First-principles data

Rb2HgTcCl6 (space group C2/m) by r²SCAN+rVV10 -> magnetization M 0.00 μB per atom
Y3Bi2Se (space group Immm) by r²SCAN+rVV10 -> unscreened Drude plasma energy 3.69 eV, minimum unscreened plasma energy over polarizations 3.43 eV, lowest plasmon energy ħω_pl 1.10 eV, optical transparency window width ΔE above the plasmon 0.00 eV, solar absorptivity of the opaque material 62 %, T_vis of a 10 nm film 38 %
Y3Pt4Al2 (space group C2/m) by r2SCAN -> free-carrier plasma frequency 3.95 eV, r.m.s. Fermi speed 4.91 ×10⁵ m/s, resistivity–mean free path product (ρλ) 16.6 ×10⁻¹⁶ Ω m², lowest free-carrier plasma energy 2.82 eV, largest principal plasma frequency 5.16 eV, product of bulk resistivity and mean free path (ρ_0λ) along the optimal axis 10.8 ×10⁻¹⁶ Ω m²
KMgCoCl5 (space group C2/c) by r²SCAN+U+rVV10 shifted to the HSE06 gap -> long-wavelength limit of the optical refractive index n_∞ 1.68, ε_inf 2.81, refractive index at 589 nm 1.70, static electronic birefringence 0.022, birefringence Δn at 589 nm 0.025, Abbe number (ν_d) 42
Ba3Ga2Al3 (space group Cmcm) by r2SCAN -> Re ε_r at 633 nm wavelength 5.8, ε″(633 nm) 16
BaTe2 (barium ditelluride) (space group C2/m) by r²SCAN+rVV10 -> electron effective mass in a direction tilted 4 degrees from the a axis 0.22 m0, electron effective mass along b 0.23 m0, effective electron mass at 4° to the ab-plane normal 4.4 m0
Mg3Cu4Al7 (space group C2/m) by r2SCAN -> avg. Bader charge (Mg) 1.59 e, avg. Bader charge (Cu) -2.57 e, avg. Bader charge (Al) 0.79 e
Zr3Pd12Al (space group P4/mmm) by r2SCAN -> ⟨V_Bader⟩(Zr) 12.4 Å³, ⟨V_Bader⟩(Pd) 17.0 Å³, ⟨V_Bader⟩(Al) 8.2 Å³
Cs3YF6 (space group I4/mmm) by r2SCAN -> non-SOC r2SCAN band gap 6.09 eV
NiRhIO6 (space group P-31c) by r2SCAN -> AFM–PM transition temperature T_N 35 K, magnetic transition temperature (MFA) 44 K, θ_CW -51 K, magnon bandwidth 12 meV, max. magnon speed 8.2 km s⁻¹, lowest magnon velocity 5.6 km s⁻¹
NaCa2MoF8 (space group Cmmm) by r²SCAN+U shifted to the HSE06 gap -> long-wavelength limit of the optical refractive index n_∞ 1.47, ε_inf 2.17, refractive index at 589 nm 1.48, static electronic birefringence 0.033, birefringence Δn at 589 nm 0.034, Abbe number (ν_d) 68
CaMg2 (space group Fd-3m) by r2SCAN -> Re ε_r at 633 nm wavelength -15, ε″(633 nm) 4.6
La3PuS4 (space group C2/m) by r2SCAN -> nearest-neighbour bond length d(Pu–S) 2.86 angstrom, nearest-neighbour bond length d(La–S) 2.92 angstrom
C6H13N3O2S (space group P-1) by r²SCAN+rVV10 -> main component V_zz of the EFG tensor at S -20.1 ×10²¹ V/m², η_Q(S) 0.34, magnitude of the S quadrupole coupling constant 33.8 MHz, max. NQR freq. (S) 17.2 MHz
CaIrSb (space group Pnma) by r2SCAN -> reflectance (λ = 450 nm) 37 %, reflectance (λ = 550 nm) 39 %, reflectance (λ = 633 nm) 51 %, reflectance (λ = 650 nm) 53 %
Li4Dy3HoTe8 (space group R-3m) by r²SCAN+rVV10 -> ΔE_f -1.52 eV per atom